DFT results

* Co$_{4}$Ni$_{5}$ [I4/mmm]: MACE-MPA-0 (machine-learned potential) (remark: without LO-TO splitting) top zone-centre optical mode 251 cm⁻¹
* Sc$_{2}$NiAl$_{4}$Ge$_{2}$ [I4/mmm]: PET-OMat-S (machine-learned potential) (remark: without LO-TO splitting) top zone-centre optical mode 359 cm⁻¹
* Ba3Al2Ge4 [C2/m]: PET-MAD-S 1.6+D3(BJ) (machine-learned potential) (remark: without LO-TO splitting) top zone-centre optical mode 315 cm⁻¹
* LaCoPoO$_{6}$ [P312]: r2SCAN meta-GGA (remark: without LO-TO splitting) top zone-centre optical mode 657 cm⁻¹
* Y$_{5}$Sc$_{4}$Rh$_{4}$ [I4/m]: DFT (PBEsol) (remark: without LO-TO splitting) top zone-centre optical mode 250 cm⁻¹
* NbIr$_{8}$ [I4/mmm]: DFT (PBEsol) (remark: without LO-TO splitting) top zone-centre optical mode 237 cm⁻¹
* Zr4VCN4 [I4mm]: SevenNet-l3i5 (machine-learned potential) (remark: without LO-TO splitting) top zone-centre optical mode 652 cm⁻¹
* CaAu$_{2}$GaAl [I-4m2]: SevenNet-0 (machine-learned potential) (remark: without LO-TO splitting) top zone-centre optical mode 193 cm⁻¹
* MgScGa [P63/mmc]: MACE-MPA-0 (machine-learned potential) (remark: without LO-TO splitting) top zone-centre optical mode 306 cm⁻¹
* Y6N5F [C2/m]: SevenNet-0 (machine-learned potential) (remark: without LO-TO splitting) top zone-centre optical mode 397 cm⁻¹
* Zr2CrZn [P4/mmm]: DFT (PBEsol) (remark: without LO-TO splitting) top zone-centre optical mode 226 cm⁻¹
* Fe$_{5}$Co$_{2}$Pt$_{2}$Ni [P4mm]: DFT (PBEsol) (remark: without LO-TO splitting) top zone-centre optical mode 276 cm⁻¹
* TaVW4 [P4/mmm]: MACE-MPA-0 (machine-learned potential) (remark: without LO-TO splitting) top zone-centre optical mode 273 cm⁻¹
* MgGa$_{2}$Al$_{2}$ [I4/mmm]: DFT (PBEsol) (remark: without LO-TO splitting) top zone-centre optical mode 303 cm⁻¹
* Sc4Rh3Cu [P4/mmm]: DFT (PBEsol) (remark: without LO-TO splitting) top zone-centre optical mode 314 cm⁻¹
* AuNiBi$_{2}$ [P-3m1]: DFT (PBEsol) (remark: without LO-TO splitting) top zone-centre optical mode 185 cm⁻¹
* V4AuCuC2 [P-6m2]: DFT (PBEsol) (remark: without LO-TO splitting) top zone-centre optical mode 736 cm⁻¹
* AgCu$_{7}$ [P4/mmm]: EAM (force field) (remark: without LO-TO splitting) top zone-centre optical mode 257 cm⁻¹
* CdHg2Se2Te [Cmc21]: MACE-MPA-0 (machine-learned potential) (remark: without LO-TO splitting) top zone-centre optical mode 159 cm⁻¹
* TiCoGe$_{2}$ [P4/nmm]: PET-OMat-S (machine-learned potential) (remark: without LO-TO splitting) top zone-centre optical mode 305 cm⁻¹
* HfRhCuZn [F-43m]: MACE-MPA-0 (machine-learned potential) (remark: without LO-TO splitting) top zone-centre optical mode 160 cm⁻¹
* WMoSSe$_{3}$ [P2$_{1}$/m]: PET-OMat-S+D3(BJ) (machine-learned potential) (remark: without LO-TO splitting) top zone-centre optical mode 409 cm⁻¹
* Ta$_{2}$NbMo$_{3}$ [P4/mmm]: DFT (PBEsol) (remark: without LO-TO splitting) top zone-centre optical mode 255 cm⁻¹
* MnFe2Al3 [P4/mmm]: r2SCAN meta-GGA (remark: doubtful: it relaxed to a cell whose proportions differ from the given one's by over 8%; without LO-TO splitting) top zone-centre optical mode 365 cm⁻¹
* MnHfF$_{6}$ [R-3]: CHGNet 0.3.0 (machine-learned potential) (remark: without LO-TO splitting) top zone-centre optical mode 624 cm⁻¹
* Mn$_{3}$Fe$_{4}$ [C2/m]: DFT (PBEsol) (remark: without LO-TO splitting) top zone-centre optical mode 327 cm⁻¹
* Cs4TlCl5 [I4]: DFT (PBEsol) (remark: without LO-TO splitting) top zone-centre optical mode 124 cm⁻¹
* TaWS$_{3}$Se [Pm]: rVV10 (remark: without LO-TO splitting) top zone-centre optical mode 378 cm⁻¹
* LaTiNi$_{2}$Ge$_{2}$ [P-3m1]: DFT (PBEsol) (remark: without LO-TO splitting) top zone-centre optical mode 260 cm⁻¹
* Mn$_{2}$Co$_{3}$Al [Cmmm]: DFT (PBEsol) (remark: without LO-TO splitting) top zone-centre optical mode 383 cm⁻¹
* Ga$_{2}$BP$_{3}$ [Cm]: DFT (PBEsol) (remark: without LO-TO splitting) top zone-centre optical mode 672 cm⁻¹
* V$_{3}$SiC [Pnma]: DFT (PBEsol) (remark: without LO-TO splitting) top zone-centre optical mode 747 cm⁻¹